isolated slab with 5 metal-atom layers built from bulk non-polar Pbcn HfO<sub>2</sub> in the (111) orientation, orientation given for a 4.9 × 5.7 × 5.2 Å bulk cell, top and bottom each with 2 × (O exchanged for 2 F) per 48 Å² / one-shot HSE06 on r²SCAN+rVV10 orbitals and geometries (remark: not checked against measurements; the k-mesh can miss a band edge) / E<sub>vac</sub> − E<sub>CBM</sub>(bulk) averaged over both faces: 3.34 eV
vacuum-separated ZrO<sub>2</sub> (001) slab containing 6 cation planes and constructed from the non-centrosymmetric orthorhombic structure (space group Pca2_1), c as the polar axis, uptake of 4 H<sub>2</sub>O per surface plus transfer of 1 H⁺ from the positive to the negative surface, cell area 27 Å² / one-shot HSE06 on r²SCAN+rVV10 orbitals and geometries (remark: not checked against measurements; some molecules are loosely bound and turn easily; sensitive to the arrangement of H; the k-mesh can miss a band edge) / E<sub>vac</sub> − E<sub>CBM</sub>(bulk) at the positive polar face: 1.69 eV / electron affinity of the P− face measured from the bulk E<sub>C</sub>: 1.91 eV
self-standing TiO<sub>2</sub>(001) film of 6 cationic layers derived from the bulk brookite structure, NH<sub>3</sub> adsorbed on both surfaces at 2 per 50 Å² each, indexed to lattice parameters 9.2, 5.4 and 5.1 Å / one-shot HSE06 on r²SCAN+rVV10 orbitals and geometries (remark: not checked against measurements; sensitive to the arrangement of H; one-shot gaps come out too wide in this compound; the k-mesh can miss a band edge) / EA (average of both surfaces): 2.58 eV / calculated E<sub>gap</sub> (counting any surface states): 4.28 eV
slab model of the tetragonal Hf<sub>0.5</sub>Zr<sub>0.5</sub>O<sub>2</sub> (110) surface (P42/nmc, free-standing, 6 cation layers), indexed on a 3.6 × 3.6 × 5.2 Å cell, Hf and Zr in alternate planes, at +3% biaxial strain, bare, held to its symmetry / r²SCAN+rVV10 (remark: not checked against measurements; keeps its phase only while its symmetry is held; the k-mesh can miss a band edge) / E<sub>vac</sub> − E<sub>CBM</sub>(bulk) averaged over both faces: 3.23 eV
a free-standing (0001) film of 10 cation layers cut from wurtzite (P63mc) AlN, 2×2 cell, with 3 × (OH⁻ added on the positive face and H⁺ added on the negative face) per 33 Å² cell / one-shot HSE06 on r²SCAN+rVV10 orbitals and geometries (remark: not checked against measurements; sensitive to the arrangement of H; the k-mesh can miss a band edge) / E<sub>vac</sub> − E<sub>CBM</sub>(bulk) at the positive polar face: 1.40 eV / electron affinity of the P− face measured from the bulk E<sub>C</sub>: -1.34 eV
free-standing (01-11) film of 4 cation layers cut from hexagonal (P-3m1) La2O3, indices based on a 3.9 × 3.9 × 6.1 Å unit cell, bare surfaces / one-shot HSE06 on r²SCAN+rVV10 orbitals and geometries (remark: not checked against measurements; the k-mesh can miss a band edge) / E<sub>vac</sub> − E<sub>CBM</sub>(bulk) averaged over both faces: 0.39 eV
(001) slab in vacuum with 6 cation layers cleaved from bulk θ-Al<sub>2</sub>O<sub>3</sub> (space group C2/m), indexed with a = 11.8 Å, b = 2.9 Å, c = 5.6 Å, (2×1) slab, each surface with 5 adsorbed H<sub>2</sub>O per 34 Å² / r²SCAN+rVV10 (remark: not checked against measurements; some molecules are loosely bound and turn easily; sensitive to the arrangement of H; the k-mesh can miss a band edge) / E<sub>vac</sub> − E<sub>CBM</sub>(bulk) averaged over both faces: 0.86 eV